Calculated properties

formula, symmetry, method, remark, E_form [eV atom⁻¹]
HfZrO4, P21/m, RPBE, doubtful: it includes the strain energy of another functional's geometry, -3.24
ScGeBiTe4, "R3m, no. 160", rev-vdW-DF2, -, -0.54
Ga2CoZr6, "P-62m, no. 189", DFT (PBE), doubtful: it includes the strain energy of another functional's geometry, -0.41
Al2InAs3, "I-4m2, no. 119", DFT (LDA), -, -0.37
HfTaTiRuO8, P-1, SevenNet-0 (machine-learned potential), -, -2.62
Ga3AlIn8P12, "P1, no. 1", DFT (PBEsol), -, -0.26
ordered Sn0.625Ge0.125Si0.25, "Cm, no. 8", DFT (PBE), -, 0.11
FePtPdNi, Pmmm, PET-OMat-S (machine-learned potential), -, -0.15